Calculated properties

Task: estimate the LAK result for rhombohedral AgInSeTe (space group R3m) ((0001)-plane biaxial strain: +1.2%).
Answer: density of states within about 0.2 eV of the Fermi energy 0.236 states/eV per atom

Q: What does HISS give for monoclinic Ba3Al2In4 (space group C2/m) (3 GPa)?
A: The density of states within about 0.2 eV of the Fermi energy is 0.350 states/eV per atom.

Q: What does WC give for cubic MgCo2Si (space group Fm-3m)?
A: The density of states within about 0.2 eV of the Fermi energy is 0.542 states/eV per atom and the average Fermi velocity is 2.738 10⁵ m/s.

Q: What does rev-vdW-DF2 give for Ti3S4SeTe (space group P3m1) (at 2 GPa)?
A: The density of states within about 0.2 eV of the Fermi energy is 0.350 states/eV per atom.